r2SCAN+rVV10 gives KHBr (space group C2/m) an n-type DOS effective mass of 1.3 m₀, an effective density of states in the conduction band at 300 K of 3.7e+19 per cm³, an energy offset of the second conduction band from the first of 1.21 eV, a mh of 2.3 m₀, a density of states effective mass of holes of 2.8 m₀ and an effective density of states at the valence band edge at 300 K of 1.2e+20 per cm³.